Computed values

Compound & Space group & Theory & Remark & Formation energy referenced to the C2 phases of BaCaN4 and BaMgN4 [meV/atom] \\
\hline
monoclinic Ba2CaMgN8 & C2, No. 5 & r2SCAN & doubtful: the cell and its end members may not have kept one structure & 31.86 \\